Calculated properties

[r2SCAN+rVV10, from the optical spectrum] Al1 N2 Ti1 [P4/nmm]: free-carrier plasma energy = 4.76 eV
[r2SCAN, from the optical spectrum] C1 Hf4 N3 [Cmmm]: free-carrier plasma energy = 7.13 eV
[r2SCAN, from the optical spectrum] Cu4 In1 Mg4 Sn3 [P-43m]: free-carrier plasma energy = 5.75 eV
[r2SCAN, from the optical spectrum] Ca1 Ir1 La1 Sr2 [P4/mmm]: free-carrier plasma energy = 2.87 eV
[r2SCAN+rVV10, from the optical spectrum] Na1 S3 Sc2 [P-3m1]: free-carrier plasma energy = 3.16 eV
[PBEsol, from the optical spectrum] Pd8 S1 Si1 [P-4], wavelength: 633, thickness: 10: free-carrier plasma energy = 2.85 eV
[r2SCAN+rVV10, from the optical spectrum] Ni2RhIr2 [Cmcm]: free-carrier plasma energy = 5.60 eV
[r2SCAN, from the optical spectrum] N10 Sc7 Ta1 Ti2 [P2/m]: free-carrier plasma energy = 4.71 eV
[r2SCAN, from the optical spectrum] Au7 Cs3 [Cmmm]: free-carrier plasma energy = 2.92 eV
[r2SCAN, from the optical spectrum] Cl2 Sr2 Te5 [P-4m2]: free-carrier plasma energy = 4.71 eV
[r2SCAN+rVV10, from the optical spectrum] PaC [Fm-3m]: free-carrier plasma energy = 5.76 eV
[r2SCAN, from the optical spectrum] Al5 Pb2 Te2 [P4/m]: free-carrier plasma energy = 4.51 eV
[r2SCAN, from the optical spectrum] Ge2 In3 Mg3 [P6₃/mcm]: free-carrier plasma energy = 6.18 eV
[r2SCAN, from the optical spectrum] Au3 Na4 Pd1 [Im-3m]: free-carrier plasma energy = 4.89 eV
[r2SCAN, from the optical spectrum] C6 Ca2 Y1 [Immm]: free-carrier plasma energy = 4.00 eV
[r2SCAN+D4, from the optical spectrum] zirconium tritelluride [Cmcm]: free-carrier plasma energy = 4.69 eV